[r²SCAN] NiPtGe2 (space group P21/m): formation enthalpy = -0.4 eV/atom
[r²SCAN] TiTa2Ru5B2 (space group No. 127): formation enthalpy = -0.7 eV/atom
[r²SCAN] Ba3Sc2(PO4)4 (space group P21/c): formation enthalpy = -3.2 eV/atom
[r²SCAN] La4C5 (space group Pbam): formation enthalpy = -0.3 eV/atom
[r²SCAN] Na2MnVSe4 (space group No. 10): formation enthalpy = -1.1 eV/atom
[r2SCAN+rVV10] C9H16N2O3 (space group No. 2): formation enthalpy = -0.4 eV/atom
[r²SCAN] ZrFeNiSi2 (space group I-4m2): formation enthalpy = -0.7 eV/atom
[r²SCAN] Fe3Co (space group No. 67): formation enthalpy = 0.0 eV/atom
[r²SCAN] Y4In3Ga (space group No. 25): formation enthalpy = -0.6 eV/atom
[r²SCAN] Sr2Co2Si2C (space group C2/m): formation enthalpy = -0.3 eV/atom
[r²SCAN] LiCaNpN3 (space group No. 11): formation enthalpy = -1.2 eV/atom
[r²SCAN] LaY14In (space group Amm2): formation enthalpy = 0.0 eV/atom
[r²SCAN] Ta2NbMo5 (space group No. 139): formation enthalpy = -0.2 eV/atom
[r2SCAN+rVV10] CaEu2Po3 (space group P-3m1): formation enthalpy = -1.7 eV/atom
[r²SCAN] Sr8ZnSn2 (space group No. 12): formation enthalpy = -0.4 eV/atom
[r²SCAN] CaPd2Ga (space group No. 194): formation enthalpy = -0.8 eV/atom
[r2SCAN+U+rVV10] Na6VI8 (space group No. 225): formation enthalpy = -1.3 eV/atom
[r²SCAN] Ti3PtC (space group No. 74): formation enthalpy = -0.9 eV/atom
[r²SCAN] CaZn11 (space group I41/amd): formation enthalpy = -0.2 eV/atom
[r²SCAN] MnFe14Co (space group No. 65): formation enthalpy = 0.0 eV/atom
[r²SCAN] ThNbC2 (space group No. 62): formation enthalpy = -0.5 eV/atom
[r²SCAN] Ba5Ga2Sb (space group No. 140): formation enthalpy = -0.7 eV/atom
[r2SCAN+rVV10] Cs2Mg3S4 (space group Ibam): formation enthalpy = -1.6 eV/atom
[r²SCAN] BaSrPd (space group No. 74): formation enthalpy = -0.4 eV/atom
[r²SCAN] MnNiAl2 (space group No. 123): formation enthalpy = -0.5 eV/atom
[r2SCAN+rVV10] GdH2Cl (space group No. 166): formation enthalpy = -1.4 eV/atom
[r²SCAN] HfCoCuIn (space group F-43m): formation enthalpy = -0.2 eV/atom
[r²SCAN] Sc3OS (space group Cmcm): formation enthalpy = -2.1 eV/atom
[r²SCAN] YSc2Ru (space group No. 63): formation enthalpy = -0.3 eV/atom
[r²SCAN] Ba2Pd5In4 (space group No. 69): formation enthalpy = -0.7 eV/atom
[r2SCAN+rVV10] Tl2AgBrCl2 (space group Cmcm): formation enthalpy = -0.9 eV/atom
[r²SCAN] Pt5Zn6 (space group No. 71): formation enthalpy = -0.6 eV/atom